Task: estimate the GGA-PBEsol result for chlorine at the oxygen position (ClO) in K2 O6 Sb1 Ta1 [#225] (1 in 24).
Answer: average nearest-neighbor distance at the 2-coordinate dopant site 2.306 Å and relative variation of the volume per atom 5.245 %

Q: What does GGA-PBEsol give for arsenic at the oxygen position (AsO) (site 2 of 3) in orthorhombic tridymite (SiO$_{2}$) [#20] (4.17% As)?
A: The average nearest-neighbor distance at the 2-coordinate dopant site is 2.333 Å and the relative variation of the volume per atom is 3.386 %.

Q: What does GGA-PBE give for Pb substituting for Ag (site 2 of 3) in Ag3Cu5O4 [P2/m] (1 in 6)?
A: The average nearest-neighbor distance at the 2-coordinate dopant site is 2.444 Å and the relative variation of the volume per atom is 3.047 %.

Q: What does GGA-PBE give for oxygen at the fluorine position (OF) in cubic perovskite KNiF$_{3}$ (16.7% O) (remark: not the ground state)?
A: The average nearest-neighbor distance at the 2-coordinate dopant site is 1.771 Å and the relative variation of the volume per atom is -2.510 %.

Task: estimate the GGA-PBE result for sulfur at the chlorine position (SCl) in Ca1 Cd1 Cl1 P1 [#25] (25% S) (remark: doubtful).
Answer: average nearest-neighbor distance at the 2-coordinate dopant site 2.614 Å

Task: estimate the PBE+D3(BJ) result for selenium at the iodine position (SeI) (next to 2 I) in Cl8 I3 Sb1 [#2] (8.33% Se).
Answer: average nearest-neighbor distance at the 2-coordinate dopant site 2.488 Å and relative variation of the volume per atom 1.032 %

Q: What does r²SCAN give for magnesium at the gold position (MgAu) in Au1 Li1 Te1 [#70] (1 in 8)?
A: The average nearest-neighbor distance at the 2-coordinate dopant site is 2.716 Å and the relative variation of the volume per atom is -3.050 %.